compound & space group & case & functional & effective mass of electrons [m_0] \\
\hline
HfZrSn2O8 & P21 & 2 + 2 superlattice & DFT-r2SCAN & 0.43 \\
monoclinic Cd4Zn2Se3S3 & Pm, #6 & 1/1 SL & DFT-PBEsol & 0.09 \\